DFT results

According to r2SCAN, YScB₄ (Immm) (remark: doubtful: it includes the strain energy of another functional's geometry) has a formation energy referenced to the P6/mmm phases of ScB₂ and YB₂ of 39.16 meV per atom.